Calculated properties

With DFT-r2SCAN, we obtain for Cu5AuPt2 (I4/mmm, #139) a phonon contribution to the basal-plane electrical resistivity at 300 K of 3.296 μΩ·cm, a ρph(300 K) along c of 2.928 μΩ·cm, a λe-ph of 0.122 and a 300 K electron mean free path of 34.51 nm.
With DFT-r2SCAN, we obtain for Zn2CaSr3 (P4/mmm, #123) a phonon contribution to the basal-plane electrical resistivity at 300 K of 29.78 μΩ·cm, a ρph(300 K) along c of 39.13 μΩ·cm, a λe-ph of 0.288 and a 300 K electron mean free path of 6.810 nm.
Calculations on Cu2AuIn2 (P3m1) (on the lattice of Ni2AuIn2) with DFT-r2SCAN yield a phonon contribution to the basal-plane electrical resistivity at 300 K of 5.655 μΩ·cm, a ρph(300 K) along c of 9.172 μΩ·cm, a λe-ph of 0.275 and a 300 K electron mean free path of 18.68 nm.
Calculations on TaSrN2 (R-3m, #166) (lattice fixed to that of CaTaN2) with DFT-r2SCAN yield a phonon contribution to the basal-plane electrical resistivity at 300 K of 26.26 μΩ·cm, a ρph(300 K) along c of 33.47 μΩ·cm, a λe-ph of 0.745 and a 300 K electron mean free path of 4.241 nm.
With DFT-PBEsol, we obtain for VW2 (I4/mmm) a phonon contribution to the basal-plane electrical resistivity at 300 K of 3.816 μΩ·cm, a ρph(300 K) along c of 4.072 μΩ·cm, a λe-ph of 0.186 and a 300 K electron mean free path of 23.55 nm.
With DFT-PBEsol, we obtain for ZnCuAg2 (P4mm, #99) (lattice fixed to that of Ir2CuZn) a phonon contribution to the basal-plane electrical resistivity at 300 K of 2.886 μΩ·cm, a ρph(300 K) along c of 2.912 μΩ·cm, a λe-ph of 0.200 and a 300 K electron mean free path of 28.14 nm.
With DFT-PBEsol, we obtain for Mo6RuAlC4 (P-6m2) (remark: doubtful) a phonon contribution to the basal-plane electrical resistivity at 300 K of 60.92 μΩ·cm, a ρph(300 K) along c of 251.6 μΩ·cm, a λe-ph of 1.223 and a 300 K electron mean free path of 1.384 nm.
Calculations on InAgTiZr (P4mm, #99) (lattice fixed to that of ZrTiCuIn) with DFT-PBEsol yield a phonon contribution to the basal-plane electrical resistivity at 300 K of 16.32 μΩ·cm, a ρph(300 K) along c of 31.05 μΩ·cm, a λe-ph of 0.266 and a 300 K electron mean free path of 7.684 nm.